{"compound": "Nb₂TiB₄", "space_group": "No. 71", "system": "(114) slab", "method": "r2SCAN", "work function [eV]": 3.76}
{"compound": "Pb₃Sc₅", "space_group": "No. 193", "system": "(11-22) slab", "method": "PBEsol", "work function [eV]": 3.71}
{"compound": "RuSc₂Si₂", "space_group": "No. 12", "system": "(20-1) slab", "method": "r2SCAN", "work function [eV]": 3.24}
{"compound": "RhNiSb₆", "space_group": "No. 12", "system": "(010) slab, spin-restricted", "method": "PBEsol", "work function [eV]": 4.57}
{"compound": "LiMgPtAl", "space_group": "F-43m", "system": "(110) surface", "method": "PBEsol", "work function [eV]": 4.12}
{"compound": "SnTe₅", "space_group": "No. 164", "system": "(11-22) slab", "method": "r2SCAN+rVV10", "work function [eV]": 4.68}
{"compound": "Ni₂GdGe₂", "space_group": "No. 139", "system": "(103) slab", "method": "r2SCAN", "work function [eV]": 4.21}
{"compound": "Ir₇Ru₃", "space_group": "No. 12", "system": "(11-2) slab", "method": "r2SCAN", "work function [eV]": 5.35}
{"compound": "GaNi₃Mn", "space_group": "No. 15", "system": "(010) slab", "method": "r2SCAN", "work function [eV]": 4.15}
{"compound": "CaIrGe2", "space_group": "Immm", "system": "(103) surface", "method": "r2SCAN", "work function [eV]": 3.69}
{"compound": "Ir₃Si₂", "space_group": "No. 164", "system": "(11-20) slab", "method": "r2SCAN", "work function [eV]": 5.11}
{"compound": "Yb5Si3", "space_group": "I4/mcm", "system": "(001) surface", "method": "r2SCAN", "work function [eV]": 3.87}
{"compound": "Ni2ZnSi2", "space_group": "P-3m1", "system": "(02-21) surface, no spin", "method": "r2SCAN", "work function [eV]": 4.68}
{"compound": "SnTh₂N₂", "space_group": "No. 139", "system": "(103) slab", "method": "r2SCAN", "work function [eV]": 3.33}
{"compound": "AuZr", "space_group": "No. 123", "system": "(100) slab", "method": "r2SCAN", "work function [eV]": 4.15}
{"compound": "Ga₅Zn₃La₂", "space_group": "No. 72", "system": "(101) slab", "method": "r2SCAN", "work function [eV]": 3.80}
{"compound": "Ca2AuZn5", "space_group": "Cmcm", "system": "(150) surface", "method": "r2SCAN", "work function [eV]": 3.55}
{"compound": "ordered Li₂Mg₀.₅Hg₀.₅", "space_group": "No. 164", "system": "(10-10) slab", "method": "r2SCAN", "work function [eV]": 3.01}
{"compound": "B2 ZnGd", "system": "(110) slab", "method": "r2SCAN", "work function [eV]": 3.41}
{"compound": "SnHf₃C", "space_group": "No. 63", "system": "(130) slab", "method": "PBEsol", "work function [eV]": 4.05}
{"compound": "Pd₄La₃Ge₄", "space_group": "No. 71", "system": "(107) slab", "method": "r2SCAN", "work function [eV]": 3.68}
{"compound": "CuMnZr₄", "space_group": "No. 97", "system": "(110) slab", "method": "r2SCAN", "work function [eV]": 3.34}
{"compound": "Mn2Ga3", "space_group": "Cmmm", "system": "(170) surface", "method": "r2SCAN", "work function [eV]": 4.48}
{"compound": "Ti4C3N", "space_group": "R-3m", "system": "(01-18) surface", "method": "r2SCAN+rVV10", "work function [eV]": 3.94}